DFT results

compound & case & method & remark & initial-state ΔBE(O 1s) vs. the O mean in the defect-free film [eV] & ΔE$_{B}$(O 1s, initial state) with respect to the same site in the defect-free cell [eV] \\
\hline
amorphous gallium zinc oxide with an atomic Ga:Zn ratio of 5:1 & O atom (bonded to 2 Ga and 1 Zn; 3.65 Å from the defect) at an O vacancy (charge 0; the missing O was bonded to 3 Ga; nearest metals Ga at 1.2 Å, Ga at 1.7 Å, Ga at 2.6 Å, Ga at 3.1 Å and Ga at 3.1 Å) & r2SCAN & not checked against measurements; a learned potential made the glass; includes a lasting rearrangement of the glass; with the core hole its sign may differ & -0.33 & -0.16 \\
amorphous indium zinc oxide with an atomic In:Zn ratio of 2:1 & O atom (of a hydroxyl; neighbours Zn at 1.98 Å (which has 4 O), Zn at 2.22 Å (5 O), In at 2.28 Å (6 O); H at 0.990 Å; 0.99 Å from the defect) at interstitial H (charge -1; as a hydroxyl; nearest metals Zn at 2.1 Å, Zn at 2.4 Å, In at 2.7 Å, In at 2.8 Å and In at 2.9 Å) & r2SCAN & not checked against measurements; a learned potential made the glass; it may ionize in a larger cell; metals trap two of the electrons, and in HSE06 such forms are almost never as stable as charge +1; without the cell's charged background, about 0.2 eV higher per unit of positive charge; with the core hole its sign may differ & 0.61 & 0.24 \\
amorphous In-Ga-Zn oxide (In:Ga:Zn = 4:1:1) & O atom (bonded to 4 In; 3.44 Å from the defect) at an O vacancy with one H 4.2 Å away (charge -1; as H on metal; the missing O was bonded to 1 In and 2 Ga; the metals nearest to the vacant site are Zn at 1.7 Å, In at 1.8 Å, In at 2.3 Å, In at 2.4 Å and Ga at 3.5 Å) & r2SCAN & not checked against measurements; a learned potential made the glass; metals trap two of the electrons, and in HSE06 such forms are almost never as stable as charge +1; without the cell's charged background, about 0.2 eV higher per unit of positive charge; with the core hole its sign may differ & 0.04 & -0.13 \\
amorphous phase of In-Ga-Zn-O with 1:2:1 cation stoichiometry & O atom (bonded to 1 In and 2 Ga; 3.01 Å from the defect) at an O vacancy holding two H (charge +2; as one H on metal and a hydroxyl; the missing O was bonded to 1 In, 1 Ga and 1 Zn; nearest metals Zn at 1.9 Å, Ga at 2.1 Å, In at 2.9 Å, Ga at 3.3 Å and Ga at 3.3 Å) & r2SCAN & not checked against measurements; a learned potential made the glass; without the cell's charged background, about 0.2 eV higher per unit of positive charge; with the core hole its sign may differ & 0.76 & 0.19 \\
amorphous Ga2O3 & O atom (bonded to 3 Ga; 3.10 Å from the defect) at interstitial H (charge -1; as H on metal; nearest metals Ga at 1.5 Å, Ga at 2.4 Å, Ga at 3.1 Å, Ga at 3.2 Å and Ga at 3.3 Å) & r2SCAN & not checked against measurements; a learned potential made the glass; usually not the lowest form at this charge; without the cell's charged background, about 0.2 eV higher per unit of positive charge; with the core hole its sign may differ & 0.03 & -0.34 \\
amorphous phase of In-Ga-Zn-O with 1:1:4 cation stoichiometry & O atom (bonded to 4 Zn; 2.91 Å from the defect) at interstitial H (charge -1; as H on metal; nearest metals Zn at 1.8 Å, Ga at 1.8 Å, Zn at 2.2 Å, Zn at 2.5 Å and Zn at 2.7 Å) & r2SCAN & not checked against measurements; a learned potential made the glass; usually not the lowest form at this charge; without the cell's charged background, about 0.2 eV higher per unit of positive charge; with the core hole its sign may differ & -0.02 & -0.07 \\
amorphous In-Ga-Zn oxide (In:Ga:Zn = 5:1:6) & O atom (bonded to 4 In; to 3 In without the defect; 3.64 Å from the defect) at interstitial H (charge +1; as a hydroxyl; nearest metals In at 2.6 Å, In at 2.7 Å, In at 2.7 Å, Zn at 2.9 Å and Ga at 2.9 Å) & r2SCAN & not checked against measurements; a learned potential made the glass; includes a lasting rearrangement of the glass; without the cell's charged background, about 0.2 eV higher per unit of positive charge; with the core hole its sign may differ & -0.35 & 0.29 \\
amorphous gallium zinc oxide with an atomic Ga:Zn ratio of 1:1 & O atom (bonded to 2 Ga and 1 Zn; 3.64 Å from the defect) at an O vacancy (charge 0; the missing O was bonded to 2 Ga and 1 Zn; nearest metals Ga at 1.5 Å, Ga at 1.6 Å, Zn at 2.3 Å, Zn at 3.3 Å and Ga at 3.6 Å) & r2SCAN & not checked against measurements; a learned potential made the glass; with the core hole its sign may differ & -0.61 & -0.14 \\
amorphous phase of In-Ga-Zn-O with 3:1:1 cation stoichiometry & O atom (bonded to 3 In and 1 Zn; 3.95 Å from the defect) at an O vacancy holding one H (charge +1; as H on metal; the missing O was bonded to 3 In and 1 Zn; nearest metals In at 2.1 Å, In at 2.2 Å, Zn at 2.2 Å, In at 2.4 Å and Ga at 2.9 Å) & r2SCAN & not checked against measurements; a learned potential made the glass; without the cell's charged background, about 0.2 eV higher per unit of positive charge; with the core hole its sign may differ & -0.34 & -0.13 \\
amorphous phase of In-Ga-Zn-O with 2:3:1 cation stoichiometry & O atom (bonded to 2 In and 1 Zn; 3.23 Å from the defect) at an O vacancy holding one H (charge +1; as H on metal; the missing O was bonded to 2 Ga and 1 Zn; nearest metals Ga at 1.7 Å, Ga at 1.7 Å, Zn at 2.6 Å, Ga at 3.5 Å and Zn at 3.5 Å) & r2SCAN & not checked against measurements; a learned potential made the glass; includes a lasting rearrangement of the glass; without the cell's charged background, about 0.2 eV higher per unit of positive charge; with the core hole its sign may differ & -0.33 & 0.06 \\
amorphous In-Ga oxide (In:Ga = 3:1) & O atom (bonded to 2 In and 1 Ga; 3.21 Å from the defect) at interstitial H (charge -1; as a hydroxyl; nearest metals Ga at 2.7 Å, Ga at 2.7 Å, In at 2.8 Å, In at 2.8 Å and Ga at 3.2 Å) & r2SCAN & not checked against measurements; a learned potential made the glass; metals trap two of the electrons, and in HSE06 such forms are almost never as stable as charge +1; includes a lasting rearrangement of the glass; without the cell's charged background, about 0.2 eV higher per unit of positive charge; with the core hole its sign may differ & -0.14 & 0.11 \\
amorphous phase of In-Ga-Zn-O with 3:1:2 cation stoichiometry & O atom (bonded to 2 In and 2 Zn; 3.69 Å from the defect) at an O vacancy (charge +2; the missing O was bonded to 1 In, 2 Ga and 1 Zn; nearest metals Zn at 2.2 Å, Ga at 2.3 Å, Ga at 2.4 Å, In at 2.5 Å and Zn at 3.4 Å) & r2SCAN & not checked against measurements; a learned potential made the glass; without the cell's charged background, about 0.2 eV higher per unit of positive charge; with the core hole its sign may differ & 0.17 & 0.03 \\
amorphous phase of In-Ga-Zn-O with 1:4:1 cation stoichiometry & O atom (bonded to 1 In, 1 Ga and 1 Zn; 3.26 Å from the defect) at an O vacancy holding two H (charge +2; as one H on metal and a hydroxyl; the missing O was bonded to 1 In, 1 Ga and 1 Zn; nearest metals Ga at 2.1 Å, Zn at 2.2 Å, In at 2.7 Å, Ga at 2.8 Å and Zn at 3.1 Å) & r2SCAN & not checked against measurements; a learned potential made the glass; without the cell's charged background, about 0.2 eV higher per unit of positive charge; with the core hole its sign may differ & -0.17 & 0.10 \\
amorphous gallium zinc oxide with an atomic Ga:Zn ratio of 1:5 & O atom (bonded to 1 Ga and 3 Zn; 2.81 Å from the defect) at an O vacancy (charge +2; the missing O was bonded to 4 Zn; nearest metals Zn at 1.9 Å, Zn at 2.0 Å, Zn at 2.3 Å, Zn at 2.4 Å and Ga at 2.9 Å) & r2SCAN & not checked against measurements; a learned potential made the glass; without the cell's charged background, about 0.2 eV higher per unit of positive charge; with the core hole its sign may differ & 0.31 & 0.36 \\
InGaZnO$_{4}$ (amorphous, low density, 4.75 g/cm³) & O atom (bonded to 1 In, 1 Ga and 1 Zn; 3.67 Å from the defect) at interstitial H (charge +1; as a hydroxyl; nearest metals Ga at 2.4 Å, Zn at 2.6 Å, In at 2.7 Å, Ga at 3.2 Å and Zn at 3.3 Å) & r2SCAN & not checked against measurements; a learned potential made the glass; includes a lasting rearrangement of the glass; without the cell's charged background, about 0.2 eV higher per unit of positive charge; with the core hole its sign may differ & -0.35 & -0.33 \\
amorphous Ga-Zn oxide (Ga:Zn = 2:1) & O atom (bonded to 2 Ga and 1 Zn; 3.89 Å from the defect) at an O vacancy with one H 3.6 Å away (charge -1; as H on metal; the missing O was bonded to 2 Ga and 1 Zn; the metals nearest to the vacant site are Ga at 1.5 Å, Ga at 1.6 Å, Zn at 2.1 Å, Ga at 3.2 Å and Ga at 3.2 Å) & r2SCAN & not checked against measurements; a learned potential made the glass; metals trap two of the electrons; includes a lasting rearrangement of the glass; without the cell's charged background, about 0.2 eV higher per unit of positive charge; with the core hole its sign may differ & -0.32 & -0.02 \\
amorphous In-Ga oxide (In:Ga = 2:1) & O atom (bonded to 2 In and 1 Ga; to 3 In and 1 Ga without the defect; 2.47 Å from the defect) at an O vacancy with one H 4.1 Å away (charge -1; as H on metal; the missing O was bonded to 1 In and 2 Ga; the metals nearest to the vacant site are In at 1.6 Å, In at 1.6 Å, In at 2.9 Å, In at 3.2 Å and Ga at 3.5 Å) & r2SCAN & not checked against measurements; a learned potential made the glass; metals trap two of the electrons, and in HSE06 such forms are almost never as stable as charge +1; without the cell's charged background, about 0.2 eV higher per unit of positive charge; with the core hole its sign may differ & -0.55 & -0.50 \\
amorphous indium gallium oxide with an atomic In:Ga ratio of 1:2 & O atom (bonded to 2 In and 1 Ga; 2.47 Å from the defect) at an O vacancy holding one H (charge +1; as H on metal; the missing O was bonded to 1 In and 2 Ga; nearest metals Ga at 1.8 Å, Ga at 1.9 Å, In at 2.1 Å, Ga at 3.0 Å and Ga at 3.3 Å) & r2SCAN & not checked against measurements; a learned potential made the glass; without the cell's charged background, about 0.2 eV higher per unit of positive charge; with the core hole its sign may differ & -0.06 & 0.36 \\
amorphous In-Zn oxide (In:Zn = 5:1) & O atom (bonded to 3 In and 1 Zn; 3.77 Å from the defect) at an O vacancy (charge +2; the missing O was bonded to 1 In and 2 Zn; nearest metals Zn at 2.0 Å, Zn at 2.1 Å, In at 2.3 Å, Zn at 3.2 Å and In at 3.6 Å) & r2SCAN & not checked against measurements; a learned potential made the glass; without the cell's charged background, about 0.2 eV higher per unit of positive charge; with the core hole its sign may differ & 0.23 & -0.04 \\
amorphous phase of In-Ga-Zn-O with 10:1:1 cation stoichiometry & O atom (bonded to 3 In; 3.52 Å from the defect) at an O vacancy with one H 3.1 Å away (charge -1; as H on metal; the missing O was bonded to 4 In; the metals nearest to the vacant site are In at 1.7 Å, In at 1.9 Å, In at 2.2 Å, In at 3.1 Å and In at 3.7 Å) & r2SCAN & not checked against measurements; a learned potential made the glass; it may ionize in a larger cell; metals trap two of the electrons, and in HSE06 such forms are almost never as stable as charge +1; without the cell's charged background, about 0.2 eV higher per unit of positive charge; with the core hole its sign may differ & -0.29 & -0.28 \\
amorphous indium zinc oxide with an atomic In:Zn ratio of 1:3 & O atom (bonded to 2 In and 2 Zn; 3.83 Å from the defect) at an O vacancy (charge +2; the missing O was bonded to 4 Zn; nearest metals Zn at 1.9 Å, Zn at 2.1 Å, Zn at 2.4 Å, Zn at 2.9 Å and Zn at 2.9 Å) & r2SCAN & not checked against measurements; a learned potential made the glass; without the cell's charged background, about 0.2 eV higher per unit of positive charge; with the core hole its sign may differ & 0.14 & 0.09 \\
amorphous Ga-Zn oxide (Ga:Zn = 1:2) & O atom (bonded to 1 Ga and 3 Zn; 3.42 Å from the defect) at an O vacancy holding two H (charge +2; as one H on metal and a hydroxyl; the missing O was bonded to 1 Ga and 3 Zn; nearest metals Zn at 1.7 Å, Zn at 2.0 Å, Zn at 2.9 Å, Ga at 3.0 Å and Zn at 3.1 Å) & r2SCAN & not checked against measurements; a learned potential made the glass; includes a lasting rearrangement of the glass; without the cell's charged background, about 0.2 eV higher per unit of positive charge; with the core hole its sign may differ & 0.02 & 0.38 \\
amorphous phase of In-Ga-Zn-O with 3:2:1 cation stoichiometry & O atom (bonded to 1 Ga and 2 Zn; 3.81 Å from the defect) at an O vacancy holding one H (charge -1; as H on metal; the missing O was bonded to 2 In and 1 Ga; nearest metals Ga at 1.7 Å, In at 1.8 Å, In at 2.2 Å, Ga at 3.1 Å and Ga at 3.4 Å) & r2SCAN & not checked against measurements; a learned potential made the glass; it may ionize in a larger cell; metals trap two of the electrons, and in HSE06 such forms are almost never as stable as charge +1; without the cell's charged background, about 0.2 eV higher per unit of positive charge; with the core hole its sign may differ & -0.35 & -0.15 \\
amorphous phase of In-Ga-Zn-O with 1:1:2 cation stoichiometry & O atom (bonded to 1 Ga and 2 Zn; 3.96 Å from the defect) at an O vacancy holding one H (charge -1; as H on metal; the missing O was bonded to 1 In, 1 Ga and 2 Zn; nearest metals In at 1.7 Å, Zn at 2.1 Å, Zn at 2.2 Å, Ga at 2.6 Å and Ga at 3.5 Å) & r2SCAN & not checked against measurements; a learned potential made the glass; metals trap two of the electrons, and in HSE06 such forms are almost never as stable as charge +1; without the cell's charged background, about 0.2 eV higher per unit of positive charge; with the core hole its sign may differ & -0.54 & -0.12 \\